| Compound | System | Method | Remark | Highest harmonic frequency from the guest-only partial Hessian [cm⁻¹] | 2nd highest guest harmonic frequency in the frozen-host approximation [cm⁻¹] | ω_harm of the guest (3rd highest mode, fixed host) [cm⁻¹] | 4th highest guest harmonic frequency in the frozen-host approximation [cm⁻¹] | 5th highest guest harmonic frequency in the frozen-host approximation [cm⁻¹] |
|---|---|---|---|---|---|---|---|---|
| phosphorus-doped oxide (PSG) with 1 P per 8 Si (Si32P4O74 cell) | one N2 molecule, TS at one cell's bottleneck, 11 Si/1 P/12 O ring, center 2.09 Å from nearest undisplaced glass atom, min. contact N–O 2.52 Å | r2SCAN+rVV10 | the glass is a bond-switching model | 2490 | 280 | 230 | 170 | 100 |